ZrSiO4 (space group I41/amd), N on O's site next to P on Si's site, charge -1, spin 1/2, about C1 symmetry, nucleus: Zr with 8 O at 2.20 to 2.32 Å, with the most spin by r2SCAN on HSE06 geometries (remark: not checked against measurements; this charge is never the stable one) -> quadrupolar coupling constant of ⁹¹Zr -45.5 MHz